DFT results

LAK on r2SCAN geometries predicts that an O atom (bonded to 1 Ga and 3 Zn; 3.61 Å from the defect) at an O vacancy (charge +2; the missing O was bonded to 1 In, 1 Ga and 1 Zn; nearest metals Zn at 1.8 Å, Ga at 2.0 Å, In at 2.6 Å, In at 3.3 Å and In at 3.4 Å) in a-In–Ga–Zn–O with cation ratio In:Ga:Zn = 3:1:2 (remark: such values missed their lab check; a learned potential made the glass; the structure isn't a minimum in HSE06) has a ¹⁷O QCC (C_Q) of -3.13 MHz.

r2SCAN+rVV10 gives the etch step *TiCl2 + HCl(g) → *TiCl2-Cl + H (on 1 O), where Cl is shared with Ti (HCl splitting its H-Cl bond) on chlorinated rutile TiO2(110) surface with 2.6 terminal and 2.6 bridging Cl atoms per nm² (site containing one Ti center with initial ligands O (1.83, 1.84, 1.96, 2.01 Å) and Cl (2.47, 2.50 Å), 1.15 nm² slab cell) (remark: not checked against measurements; includes the strain of a crowded layer; other bonds change too; sensitive to the slab's thickness; the product isn't quite the equation's) a reaction energy referenced to the separated reactants of -0.27 eV.

HSE06 on r2SCAN+rVV10 geometries predicts that antipolar orthorhombic ZrO2 (Pbca) with 3.12% of the cations replaced by V and 1.56% of the anions by N (relaxed lattice parameters and positions (zero stress), one Zr31VO63N SQS, no configurational averaging) (remark: not checked against measurements) has a calculated bandgap energy (counting any defect levels) of 3.9 eV.

rev-vdW-DF2 gives an ordered monolayer of the amine C12H27N (R-NH2 → RNH2*, R = dodecyl) on clean (10-10) facet of GaN (3.04 × 10¹⁴ molecules/cm², 1 per cell) (remark: this kind of calculation missed its lab check; protons moved, so the layer isn't quite the equation's product) a monolayer thickness (top atom of the uncoated surface to top atom of the molecules, excluding H) of 9.7 Å.

ωB97X-D3(BJ) gives the gas-phase reaction SiHCl(OH)2 + H2O → SiH(OH)3 + HCl a new Si–O bond length in the first product of 1.64 Å, a Si–O Mayer bond order in the first product (new bond) of 1.23, a Hirshfeld atomic charge of silicon in product 1 of 0.51 e, a H-Cl distance (new bond, second product) of 1.28 Å and a MBO(H–Cl) for the new bond in the second product of 0.99.

rev-vdW-DF2 gives the reaction CH3C(CH2)CH2* → CH3C(CH)CH2* + H* on Al/Cu-terminated η2-CuAl(001) (axes b < c < a) a C-H bond length in the transition state (breaking bond) of 1.68 Å, a modulus of the imaginary harmonic frequency of the transition structure on a rigid slab of 829 1/cm, a q_ads(TS), net Bader charge of -1.59 e and a ZPE correction to the forward barrier of -0.21 eV.

HISS gives interstitial H near the Si(001)/SiO2 interface (d = 0.5 Å into Si, interface 1, q = +1: bonded to 2 Si, q = -1: bonded to 1 Si, EF at VBM of Si, referenced to H2 molecules) (remark: one site in one model; its depth differs with its charge; not checked against measurements) a ΔHf (q = +1) of 0.38 eV and a ΔHf (q = -1) of 2.54 eV.

DFT-HSE06 predicts that a Cu substitutional on C in 3C-silicon carbide in F-43m, no. 216 (charge state +2, 1 unpaired electron) (remark: rough, as its electronic state depends on the k-points) has a Cu self-force constant along the softest principal axis of 8.2 eV/Å², an intermediate principal on-site spring constant k_mid of copper of 10.2 eV/Å² and an on-site IFC of Cu (stiffest axis) of 17.3 eV/Å².

PBEsol on r2SCAN+rVV10 geometries predicts that a free-standing (001) film of 6 cation layers cut from polar orthorhombic (Pca21) Hf0.5Zr0.5O2 (polar axis c, Hf and Zr in alternate planes, 1×2 cell, with 2 × (OH⁻ added on the positive face and H⁺ added on the negative face), doped with 2 In for Hf and 1 O vacancy per 53 Å² cell, dopants in the middle layers) (remark: not checked against measurements; includes a rearrangement of a face; sensitive to the arrangement of H; its sign can depend on which middle layer the dopants took) has a change in the vacuum level difference across the slab relative to the undoped slab (positively polarised face minus negatively polarised face) of -1.19 eV.

DFT-r2SCAN predicts that La on Hf's site in HfO2 in Pca21 (net spin 1 μB at charge 0 and 0 μB at charge -1) (remark: the same atoms are lower as another defect; such values missed their lab check) has an accepting-mode phonon energy ħΩ for charge state 0, along the 0/-1 configuration coordinate of 22 meV, a Franck–Condon energy EFC in final charge state -1, from the ground-state geometry of initial charge state 0 of 1.13 eV, a mean number of phonons emitted (Huang–Rhys factor) on relaxing in charge state -1 from the charge 0 geometry of 32, an accepting-mode phonon energy ħΩ for charge state -1, along the 0/-1 configuration coordinate of 30 meV and a free-to-bound emission linewidth at 0 K (electron capture in charge state 0) of 0.57 eV.

RPBE predicts that diffusion of the interstitial C along the coherent interface of C54 TiSi2(001) with O-terminated α-quartz SiO2(0001) (lattice-matched with 1:1 surface cells at a relative rotation of 0.1°, SiO2 lattice strained -2.9% and -3.4%, lattice parameters ordered a < b < c) (remark: the same calculation in r2SCAN missed its lab check; an idealized interface) has an activation energy for migration along [110] of 1.94 eV, a migration energy in the plane, orthogonal to [110] of 1.94 eV, an excess migration barrier over bulk for the easiest direction of 1.10 eV and a migration barrier in the easiest direction minus the bulk's, plus the segregation energy of -0.66 eV.

r2SCAN ΔSCF on r2SCAN+rVV10 geometries predicts that a C atom (in C8H20N3W; bonded to N and 3 C; one of 2 alike) of the adsorbed product of the step N-W(NtBu)2(NMe2)* + NH3 → N-W(NtBu)2(NH2)* + HNMe2 (earlier: W(NtBu)2(NMe2)2 binds at N-H and loses NMe2 as HNMe2) on NH2- and NH-covered beta-phase Si3N4(0001) (6.0 and 6.0 per nm², respectively) (surface coverage 0.67 nm⁻²) (remark: its lab check passed, but had no case like this; the product may have lower forms) has a binding energy Eb of the carbon 1s level with respect to the vacuum level of the surface without adsorbates (calibrated to one measured line) of 290.15 eV.